BaNb2Bi2O11 (R-3m) | PET-OMat-S+D3(BJ) (machine-learned potential) | lowest q = 0 optical phonon frequency ν$_{opt}$ (minus sign if imaginary) -121.8 cm^-1
Al (Fm-3m) | DFT (PBE) | bulk modulus B 79 GPa; vs experimental value: bulk modulus 75 GPa (adiabatic)
tetragonal tantalum tungsten carbide (TaWC$_{2}$) (No. 123), +3.6% biaxial strain in the (100) plane | DFT (PBE) (remark: doubtful) | energy difference ΔE with respect to the unstrained lattice 51.19 meV/atom
monoclinic Zr$_{2}$CoCu intermetallic (No. 6), -1.5% uniaxial strain along [001] | DFT (PBEsol) | mean atomic volume 16.4 Å^3/atom